Computed values

Formula & Space group & System & experiment & Theory & Remark & Result \\
\hline
CuCr2S4 & C2/m & - & CuCr2S4 (normal spinel, Fd-3m): saturation moment per atom = 0.654 μB & DFT (PBE) & not the ground state & magnetic moment per atom 0.35 μ_B/atom \\
SiGe & Imm2 & -1.6% uniaxial strain along [100] & - & GFN1-xTB (tight binding) & - & total energy per atom referenced to zero strain 2.044 meV per atom; uniaxial stress (+ tensile, − compressive) -1.787 GPa \\
BaNaSi4 & P2/m & - & - & DFT (PBEsol) & - & Na-site bond length averaged over the 18 nearest neighbours 3.625 angstrom \\
Cd1 Hg1 Se1 Te1 & R3m, #160 & ε$_{biax}$ = +2% in the (0001) plane & - & DFT (PBE) & - & relative change in the (0001) interplanar spacing -1.526 % \\
In4 P1 Sb3 & P$\bar{4}$3m, #215 & - & - & AM05 & - & min. optical phonon freq. at Γ (imag. as negative) 42.21 cm⁻¹ \\
Bi2 Mn4 O9 & Pbam, #55 & - & - & PBE+U & - & calculated band gap on the k-point mesh, which may exceed the true gap (0 if below 0.1 eV) 0.00 eV \\
Co3 Mn1 & P$\bar{6}$m2, #187 & - & - & MEAM (force field) & - & second-order elastic constant C$_{44}$ 57.95 GPa; Hill-averaged Poisson ratio 0.330; aggregate compressional wave velocity V$_P$ 5.707 km/s; S-wave velocity of the polycrystalline material 2.872 km/s; Θ$_D$ (elastic) 427.8 K \\
Al1 As3 Ga5 P3 & Pm, #6 & - & - & GFN1-xTB (tight binding) & - & V/N 22.9 Å3/atom \\